{"formula": "(110)-oriented V₂MoPd surface", "sg": "P4/mmm, No. 123", "case": "4.3 Å film", "xc": "GGA-PBEsol", "surface formation energy [J m⁻²]": 2.38}
{"formula": "monoclinic scandium oxide", "case": "Pd incorporated on the Sc sublattice (Pd_Sc) (site 3 of 3), 1 in 12", "xc": "r2SCAN+rVV10", "net spin magnetization integrated over the cell [μB]": 1, "max. atomic spin moment m_s [μB]": 0.573}
{"formula": "Cd₂ZnHgSe₂Te₂", "sg": "Cm, No. 8", "xc": "MACE-MPA-0+D3(BJ) (machine-learned potential)", "formation energy from the elements [eV atom⁻¹]": -0.35}
{"formula": "(112̄0)-oriented Ti₄SnN₂O surface", "sg": "P6̄m2, No. 187", "case": "4.6 Å film", "xc": "r²SCAN", "surface formation energy [J m⁻²]": 1.92}
{"formula": "(100)-oriented La₃Ir surface", "sg": "Pnma, No. 62", "case": "7.3 Å film", "xc": "HSEsol+SOC", "workfunction [eV]": 2.83}
{"formula": "(110)-oriented FeCoNi₄ surface", "sg": "Pmm2, No. 25", "case": "4.0 Å film", "xc": "HISS", "electronic DOS in a window of about ±0.2 eV centered on the Fermi energy [states/eV per atom]": 0.213, "max. atomic spin moment m_s [μB]": 3.359}
{"formula": "(101̄0)-oriented Ti₆AuAs₂ surface", "sg": "P6̄2m, No. 189", "case": "12.1 Å film", "xc": "PET-MAD-S 1.6 (machine-learned potential)", "surface formation energy [J m⁻²]": 1.90}
{"formula": "NbOBr3", "sg": "P-421m", "case": "neutral Nb vacancy, 40-atom cell", "xc": "DSH", "calculated largest spacing between adjacent energy levels near the Fermi level [eV]": 2.668, "calculated HOMO-LUMO gap [eV]": 2.668, "net spin magnetization integrated over the cell [μB]": 1, "max. atomic spin moment m_s [μB]": 0.440}
{"formula": "(110)-oriented HfTiSe₄ surface", "sg": "Imma, No. 74", "case": "10.3 Å film", "xc": "HSE", "EA [eV]": 5.07}
{"formula": "gallium monoxide (GaO)", "sg": "Immm, No. 71", "case": "(010) face, 7.9 Å film", "xc": "SCAN+rVV10", "remark": "doubtful: it includes the strain energy of another functional's geometry", "surface formation energy [J m⁻²]": 0.74}
{"formula": "strontium carbonate (SrCO₃)", "sg": "Ama2, No. 40", "case": "(110) face, 10.7 Å film", "xc": "HSE", "IP [eV]": 6.80}
{"formula": "Ca₅GaGe₂", "sg": "I4/mcm, No. 140", "xc": "SCAN", "remark": "doubtful: the average over energy may be far from the value at the Fermi level itself, and can even change the other way", "electronic DOS in a window of about ±0.4 eV centered on the Fermi energy [states/eV per atom]": 0.595}
{"formula": "(112̄0)-oriented Zr₂AgZn₆ surface", "sg": "P6/mmm, No. 191", "case": "7.6 Å film", "xc": "r²SCAN", "surface formation energy [J m⁻²]": 1.54}
{"formula": "(010)-oriented FeSeS surface", "sg": "P2₁/c, No. 14", "case": "13.8 Å film", "xc": "HSE", "remark": "doubtful: the k-points may have missed a band edge, or a crossing of bands", "calculated band gap [eV]": 1.69}
{"formula": "Sc₄S₃", "sg": "Cmmm, No. 65", "xc": "GGA-PBEsol", "electronic DOS in a window of about ±0.4 eV centered on the Fermi energy [states/eV per atom]": 0.514}
{"formula": "PtPdS₄", "sg": "P2₁/c, No. 14", "case": "neutral S vacancy (V_S) (next to 2 Pt and 1 S), 24-atom cell, from the pure elements", "xc": "SevenNet-0 (machine-learned potential)", "remark": "doubtful: it includes the strain energy of another functional's geometry", "formation energy [eV]": 1.28}